formula  system  method  remark  result
F_O in amorphous In-Ga oxide (In:Ga = 2:1)  where the removed O had bonds to Ga (1.85 and 2.23 Å) and In (2.17 and 2.18 Å)  HISS  a learned potential made the glass; not checked against measurements; one site in one model  Fermi level, counted upwards from the conduction band minimum, at which the ion takes two electrons and parts into a neutral O vacancy and a distant ion (charge +1) 0.46 eV
isolated Ru adatom on Cu(111) with 25% Ti in the top layer  -  transition-state theory on r2SCAN+rVV10  not checked against measurements; the added element's arrangement is assumed  single-path hopping rate in the most favorable direction at 25 °C 25 s⁻¹; single-path hopping rate in the most favorable direction at 100 °C 4700 s⁻¹; single-path hopping rate in the most favorable direction at 250 °C 1.8e+06 s⁻¹; single-path hopping rate in the most favorable direction at 400 °C 4.9e+07 s⁻¹
bare (001) surface of monoclinic HfO<sub>2</sub>  surface Hf atom (bonded to 5 O, and to 2 F of the adsorbate; 0.9 Å below the adsorbate-free surface's top heavy atom) beside intact adsorbed MoF6, 0.95 nm⁻² coverage  r2SCAN+rVV10  the surface is metastable, as it has a lower form; partly dissociated, with a bond stretched by over 18%; at best metastable, as a reacted form is lower; a bond of the surface opens  smallest bond length d(Hf–O) 1.97 Å; maximum Hf–O bond length 2.39 Å; length of the shortest hafnium–fluorine bond to the adsorbate 2.18 Å; distance from Hf to its farthest bonded F neighbour in the adsorbate 2.23 Å
a-SiCN:H with 21 at.% H (modeled as Si<sub>46</sub>N<sub>32</sub>C<sub>26</sub>H<sub>28</sub>)  one NH3 molecule, at one cell's bottleneck, in a ring of 7 Si, 2 C and 5 N atoms, centred 1.33 Å from the nearest atom of the undisturbed glass, closest contact H to H 1.70 Å, at the transition state  r2SCAN+rVV10  the glass is a bond-switching model; bonds of the glass change; for the intact gas, which may also react with the glass; counted from a lower form of the glass; a lower path may be missing  molecular Bader charge -0.02 e; greatest distance between bonded atoms of the molecule 1.020 Å; largest single-atom displacement of the glass network 1.62 Å; host strain energy 1.31 eV